DFT (PBEsol) gives Ir4RuW5(101) surface (space group P4/mmm) (10.9 Å film) a work function φ of 4.63 eV.
HSE06 hybrid DFT gives Cu8Ni(001) surface (space group I4/mmm) (3.6 Å film) a work function φ of 4.59 eV.
mBEEF predicts that a 2D slab of Nb2SnPtS8 (space group Pm) (2 layers) has a work function φ of 6.16 eV.
DFT-LDA gives PtIrSi(110) surface (space group F-43m) (11.9 Å film) a work function φ of 5.39 eV.
EV93 predicts that the (101) surface of AgCuGa4 (space group P4/mmm) (6.8 Å film) (remark: doubtful: the cells may differ in a second way, such as a distortion that only some of them made, so their differences needn't come from the stated change) has a work function φ of 3.70 eV.
DFT (PBEsol) predicts that BiInMg(110) surface (space group F-43m) (9.9 Å film) has a work function φ of 3.93 eV.
rVV10 gives a sheet of Co2AsTe2 (space group P63/mmc) (3 layers) a work function φ of 4.79 eV.
DFT (PBEsol) gives CuTiSb(100) surface (space group I4/mmm) (11.6 Å film) a work function φ of 4.43 eV.
optB86b-vdW+SOC predicts that Al4Co3(10-11) surface (space group R-3m) (3.4 Å film) has a work function φ of 4.28 eV.
r2SCAN meta-GGA gives In2PSb(10-10) surface (space group P-3m1) (6.9 Å film) a work function φ of 4.09 eV.
HSE06 hybrid DFT gives Hf2GeN(11-20) surface (space group P63/mmc) (8.0 Å film) a work function φ of 3.45 eV.
r2SCAN+SOC gives the (100) surface of Ta2Al3 (space group Fdd2) (4.6 Å film) a work function φ of 4.56 eV.
DFT (PBEsol) gives Ti2CoS4(010) surface (space group C2/m) (5.0 Å film) a work function φ of 5.04 eV.
HSE06 hybrid DFT predicts that Sn4Ti6Hf(10-11) surface (space group R-3m) (4.8 Å film) has a work function φ of 3.99 eV.
HSEsol predicts that NiPdFe2(100) surface (space group I4/mmm) (9.0 Å film) (remark: doubtful: the cells may be in different spin or electronic states, so their differences needn't come from the stated change) has a work function φ of 4.49 eV.
DFT (PBEsol) predicts that SnIr2SrSb(100) surface (space group P4/nmm) (4.4 Å film) has a work function φ of 3.70 eV.
r2SCAN meta-GGA gives Al3Ga2Zn2(100) surface (space group C2/m) (11.4 Å film) a work function φ of 4.29 eV.
HISS+SOC gives CuAgO2(001) surface (space group P21/c) (7.2 Å film) a work function φ of 5.90 eV.
PBEsol+SOC gives Al3CoTa2(10-10) surface (space group P63/mmc) (4.4 Å film) a work function φ of 4.13 eV.
r2SCAN meta-GGA gives the (110) surface of WCo2Al (space group P4/mmm) (7.6 Å film) a work function φ of 4.79 eV.
r2SCAN meta-GGA predicts that FeMnB2(010) surface (space group Amm2) (5.8 Å film) has a work function φ of 4.30 eV.
r2SCAN meta-GGA gives Ni2H(10-10) surface (space group P-3m1) (10.9 Å film) a work function φ of 4.07 eV.
DFT (PBEsol) gives the (110) surface of MnPd3Ga2 (space group P4/mmm) (6.6 Å film) a work function φ of 4.68 eV.
vdW-DF2 predicts that the (10-10) surface of HfPtAl (space group P-62m) (12.3 Å film) has a work function φ of 4.36 eV.